DFT results

| crystal | symmetry | theory | CBM deformation potential E_def [eV] |
|---|---|---|---|
| In2PSb | I-42d | strained cells' levels (r2SCAN, without spin-orbit coupling) | 6.8 |